| compound | symmetry | method | remark | calculated energy band gap [eV] | lab value |
|---|---|---|---|---|---|
| As6 Ge1 Hg7 P6 Tc1 | R3, #146 | HSE06 | - | 0.00 | - |
| Ba6 Ga2 O12 Te1 | C2/m, #12 | HSE06 | - | 4.06 | - |
| K7La5H2O10 | R-3m | r2SCAN | - | 3.89 | - |
| As1 Cu1 Ga2 Se2 | I-4m2, #119 | HSE06 | - | 0.89 | - |
| Al2 Cl12 Ga2 Hg1 S16 Zn15 | P-4, #81 | r2SCAN+rVV10 | - | 2.44 | - |
| Al4 B4 Ba1 O14 Pb1 | Amm2, #38 | HSE06 | - | 5.99 | - |
| Ni1 O6 Ta2 | P42/mnm, #136 | HSE06 | - | 4.43 | - |
| Al2 O4 Pb1 | Ama2, #40 | DD-r2SCANH with spin-orbit coupling | - | 5.81 | - |
| Al6 Cu4 P16 S1 | Fd-3m, #227 | HSE06 | - | 0.00 | - |
| V6WRu | I4/mmm | r2SCAN | - | 0.00 | - |
| Tl2O3 | Ia-3 | r2SCAN | - | 0.00 | band gap = 1.4 eV |
| Cs2 Ni1 O4 | Pnma, #62 | r2SCAN | - | 1.10 | - |
| ScZrW2MoC5 | P63mc | r2SCAN | - | 0.00 | - |
| Ba5Sb2O2 | P4/mmm | G0W0 with spin-orbit coupling | - | 1.09 | - |
| DyAlO3 | Pnma | r2SCAN | 4f levels left out | 6.39 | - |
| Cu2 Ge1 S3 Te1 Zn1 | Cm, #8 | HSE06 | - | 1.22 | - |